DFT results

Sc₂GeSe₄ in C2/m by Boltzmann equation in r2SCAN+rVV10 => mean width of the phonons, as a share of their frequency, in r2SCAN with dispersion forces at 300 K 8.1 %
MnLiRbTe₂ in I4̄m2 by Boltzmann equation in r2SCAN+rVV10 => mean width of the phonons, as a share of their frequency, in r2SCAN with dispersion forces at 300 K 2.0 %
In₂SbAs in I4̄2d by Boltzmann equation in r2SCAN+rVV10 => mean width of the phonons, as a share of their frequency, in r2SCAN with dispersion forces at 300 K 1.2 %
Ta₂AgTe₄ in Pm by Boltzmann equation in r2SCAN+rVV10 => mean width of the phonons, as a share of their frequency, in r2SCAN with dispersion forces at 300 K 11.6 %